First-principles data

| crystal | space group | system | theory | calculated smallest direct gap [eV] | observed |
|---|---|---|---|---|---|
| (11-20) trigonal ordered In0.5Ga0.5As surface | P3m1 | 8.4 Å thick | HSE06+D3(BJ) | 1.748 | bulk In0.5Ga0.5As (alloy, F-43m): band gap 0.75 eV |